## AlSb (F-43m), interstitial Mn
DD-RSH-CAM results
remark: the guest may have taken a host atom's site; this charge state isn't settled
d_min(Mn–Al), q = -1: 2.61 angstrom